formula & symmetry & case & method & electron affinity [eV] \\
\hline
CuAuSe4 & P21/m & (10-1) surface, ending in Se over 2 Se, from the bulk band edges & r2SCAN & 5.05 \\